crystal, functional, electron effective mass along a [m0], me*[010] [m0], me* along c [m0]
orthorhombic perovskite CaZrS3, r²SCAN, 0.48, 0.65, 0.67